First-principles data

- I4/mmm Ba2HfS4(110) on P-3m1 SrMg2As2(10-11): r2SCAN+rVV10 with HSE06 band edges valence offset (film less substrate) -1.37 eV, conduction offset (film less substrate) -1.60 eV